Calculated properties

At the DFT-HSE06 level, a two-dimensional crystal of CrISe (Pmmn) (1-layer slab) shows a largest local spin magnetic moment μ_spin of 3.134 μ_B.
At the HLE17 level, Br6Na3V (C2) shows a largest local spin magnetic moment μ_spin of 2.075 μ_B.
According to DFT-PBEsol, a (110) film of Mg2Cr2O7 (about 15 Å thick (on the ordered crystal's own axes), with S for the outermost O) has a largest local spin magnetic moment μ_spin of 1.163 μ_B.
At the DFT-r2SCAN level, KO8S2V (R-3) shows a largest local spin magnetic moment μ_spin of 1.859 μ_B.
According to SOGGA11, Ag6Rb6SbSe17 (C2) has a largest local spin magnetic moment μ_spin of 0.186 μ_B.
At the DFT-HSE06 level, a neutral v_F center (site 2 of 3) in chromium oxytrifluoride (P4_1) (40 atoms per supercell) (remark: doubtful: two programs disagree under PBEsol) shows a largest local spin magnetic moment μ_spin of 1.687 μ_B.
According to DD-RSH-CAM, a Cl_O center (next to 1 W) in ordered BaW0.5Mo0.5O4 (I-4) (1 of 16 replaced) (remark: doubtful: differences from other cells or methods may come from unequal k-meshes, smearings or other settings) has a largest local spin magnetic moment μ_spin of 0.433 μ_B.
At the LDA+U+SOC level, a (11-20)-oriented surface of NiO6SrTe (P312) (d_slab = 5.0 Å) shows a largest local spin magnetic moment μ_spin of 0.983 μ_B and a magnitude of the largest atomic orbital magnetic moment of 0.239 μ_B.
At the DFT-r2SCAN level, a (100) surface slab of gadolinium orthovanadate (approximately 7 Å thick) shows a largest local spin magnetic moment μ_spin of 6.920 μ_B.
According to DFT-r2SCAN, a (100)-oriented surface of monoclinic sodium nickel dioxide (d_slab = 5.0 Å) has a largest local spin magnetic moment μ_spin of 0.632 μ_B.
According to DFT-PBEsol, Sb2VO5 (P-1) has a largest local spin magnetic moment μ_spin of 0.876 μ_B.
At the DFT-PBEsol level, a (010)-oriented surface of terbium orthoniobate (C2/c) (d_slab = 11.0 Å) shows a largest local spin magnetic moment μ_spin of 5.882 μ_B.
At the DFT-PBEsol level, ordered PuOI0.25Cl0.75 (I4mm) shows a largest local spin magnetic moment μ_spin of 4.302 μ_B.
At the PBEsol+SOC level, UV2O6 (P-31m) shows a largest local spin magnetic moment μ_spin of 1.285 μ_B and a magnitude of the largest atomic orbital magnetic moment of 1.377 μ_B.
At the optB88-vdW level, a (001)-oriented surface of CuO8P2Sr2 (C2/m) (d_slab = 6.3 Å) (remark: not the ground state) shows a largest local spin magnetic moment μ_spin of 0.561 μ_B.
At the DFT-HSE06 level, a (100)-oriented surface of NbO4V (Cmm2) (d_slab = 6.6 Å) shows a largest local spin magnetic moment μ_spin of 1.186 μ_B.
According to HISS, zircon-type holmium vanadate has a largest local spin magnetic moment μ_spin of 3.951 μ_B.
According to DFT-PBEsol, Na5O4Ru (C2/m) has a largest local spin magnetic moment μ_spin of 2.100 μ_B.
According to GAM, a two-dimensional crystal of MnO8Pt3 (R-3m) (number of layers: 2) (remark: not the ground state) has a largest local spin magnetic moment μ_spin of 3.192 μ_B.
At the DFT-HSE06 level, Y5Rh2O12 (C2/m) shows a largest local spin magnetic moment μ_spin of 0.820 μ_B.
According to MGGAC, Ba3FeO4 (R-3c) has a largest local spin magnetic moment μ_spin of 3.481 μ_B.
At the DFT-HSE06 level, MgMnIn4Se7S (Cm) shows a largest local spin magnetic moment μ_spin of 4.453 μ_B.
At the DFT-HSE06 level, In4MgMnS3Se5 (P1) shows a largest local spin magnetic moment μ_spin of 4.463 μ_B.
At the PBEsol+U level, a (010)-oriented surface of Co2CuF8Sr (Cmmm) (d_slab = 10.8 Å) shows a largest local spin magnetic moment μ_spin of 2.814 μ_B.
According to DFT-r2SCAN, La2MoO5 (I4/m) has a largest local spin magnetic moment μ_spin of 0.383 μ_B.
At the rVV10+U level, CoF6Li2Mg (R3) shows a largest local spin magnetic moment μ_spin of 2.838 μ_B.
According to DFT-PBEsol, the (10-10) surface of MnCu4In (P63mc) (12.7 Å film) (remark: doubtful: the result may have an error that comes from the set-up or the analysis) has a largest local spin magnetic moment μ_spin of 3.967 μ_B.
According to DFT (LDA), C16Mg15N32Y (R-3m) (remark: doubtful) has a largest local spin magnetic moment μ_spin of 0.056 μ_B.
According to WC, O6Sc3V (R-3) has a largest local spin magnetic moment μ_spin of 1.804 μ_B.
According to HISS, Cr2O8SrY (I-4m2) has a largest local spin magnetic moment μ_spin of 0.818 μ_B.
At the DFT (LDA) level, a (11-20)-oriented surface of caesium nickel bromide (P6_3/mmc) (d_slab = 14.8 Å) shows a largest local spin magnetic moment μ_spin of 1.339 μ_B.
At the DFT-PBEsol level, Ba3Ti2MnO9 (P-3m1) shows a largest local spin magnetic moment μ_spin of 2.443 μ_B.